theta-aluminum oxide, Mg–vacancy defect pair (Mg(Al)–V(Al)), charge -1, spin 3/2, on the Al site with 4 O at a mean 1.77 Å and the Al site with 6 O at a mean 1.93 Å, about Cs symmetry, nucleus: O with 3 Al at 1.92 to 1.94 Å, 1 Mg at 2.13 Å and 1 O at 2.17 Å, 3.4 Å from the atom with the most spin | r²SCAN on HSE06 geometries (remark: the ground state is unsure; in a test radical the isotropic part was over 25% off the all-electron value) | isotropic hyperfine parameter a for ¹⁷O -20.1 MHz | anisotropic ¹⁷O hyperfine coupling constant b (A∥ = a + 2b) -24.0 MHz
o-hafnia (Pca21), Al–F defect pair (Al(Hf)–F(O)), charge +1, spin 1/2, on the O site with 3 Hf at a mean 2.10 Å, about C1 symmetry, nucleus: O with 3 Hf at 2.01 to 2.21 Å, 2.78 Å from the atom with the most spin | r²SCAN on HSE06 geometries (remark: a lower, rearranged state exists; the electron may be partly the host's own; in a test radical the isotropic part was over 25% off the all-electron value) | isotropic hyperfine parameter a for ¹⁷O -8.48 MHz | anisotropic ¹⁷O hyperfine coupling constant b (A∥ = a + 2b) -6.73 MHz
HfZrO4 (Pc), La on Hf's site next to a vacancy of O, polar orthorhombic phase, Hf and Zr in alternate (001) planes, charge +2, spin 1/2, on the O site with 2 Hf and 1 Zr at a mean 2.11 Å, about C1 symmetry, nucleus: O with 2 Hf at 2.14 to 2.20 Å, 1 Zr at 2.28 Å and 1 O at 2.33 Å, with the most spin | r²SCAN on HSE06 geometries (remark: the defect's images may have set the spin's place; in a test radical the isotropic part was over 25% off the all-electron value) | isotropic hyperfine parameter a for ¹⁷O -82.0 MHz | anisotropic ¹⁷O hyperfine coupling constant b (A∥ = a + 2b) -89.7 MHz